r²SCAN gives substitutional Ru on Cu sites at the (112)[1-10] symmetric tilt grain boundary of θ-phase CuAl2 (most stable site, one solute atom per 0.83 nm²) a distance between the ruthenium solute and its closest aluminum neighbor of 2.46 angstrom, a distance between the ruthenium solute and its closest copper neighbor of 2.60 angstrom and a V_Vor(Ru solute) of 12.4 Å³.